## LiB6C in Amm2, neutral B vacancy (site 3 of 5), 64-atom cell
GGA-PBEsol results
remark: doubtful
total spin moment m_s of the cell: 0.329 μ_B
maximum spin magnetic moment on a single atom: 0.022 μ_B

## SrYF5 in C2/c, Cl substituting for F (2-fold site), 1 in 20
SevenNet-l3i5 (machine-learned potential) results
energy of substitution: 2.82 eV

## V-Fe-Al compound V2Fe3Al in P4/mmm, #123
r²SCAN results
mean atomic volume: 11.6 Å^3/atom

## manganese copper oxide (Mn4CuO8) in C2/m, #12, (100) surface plane, 3.8 Å film
GGA-PBEsol results
magnetic moment: 1.00 μB/atom

## La-Ag-Al compound LaAg4Al2, (100) slab, about 10 Å thick (on the ordered crystal's own axes), with Au for the outermost Ag
HSE results
WF: 4.10 eV

## Al5As4Sb in Cm, Ge substituting for As (site 2 of 2), 1 in 12
r²SCAN results
remark: doubtful
energy of substitution: 2.02 eV

## AsSeCl in C2/m, #12
DFT-LDA results
calculated minimum direct band gap: 1.209 eV

## PtNi3CuAl3 in P4mm, Rh substituting for Pt, 1 in 4
TM results
DOS within ~0.4 eV of E_F: 0.443 states/eV per atom

## SrHI, S_I in a sheet, 1 in 8
SevenNet-l3i5 (machine-learned potential) results
energy of substitution: 0.64 eV

## LiBa3Nb2O9 in P-3m1, neutral O vacancy (next to 1 Li and 1 Nb), 30-atom cell, from the pure elements
r²SCAN+D3(BJ)-ATM results
formation enthalpy: -0.51 eV

## Ru-Ir compound RuIr5 in P4/mmm, #123
HSE results
DOS within ~0.2 eV of E_F: 0.670 states/eV per atom

## magnesium cadmium zinc selenide (MgCdZn2Se4) in P3m1, #156, neutral Zn_i, 32-atom cell, from the pure elements
r²SCAN+D3(BJ) results
formation enthalpy: 2.29 eV

## Ti-Ta-Mn-Ir compound TiTaMnIr in F-43m, #216, (110) surface plane, 4.3 Å film
GGA-PBEsol results
DOS within ~0.2 eV of E_F: 0.967 states/eV per atom

## ScGeTe4 in Cmc21, #36
r²SCAN+rVV10 results
formation enthalpy: -0.57 eV atom⁻¹

## ZrSeTe in P63mc
optB86b-vdW results
DOS within ~0.2 eV of E_F: 0.240 states/eV per atom

## In7AlAs5Sb3 in Pm, #6, Si_As (site 1 of 5), 1 in 10
r²SCAN results
energy of substitution: 1.56 eV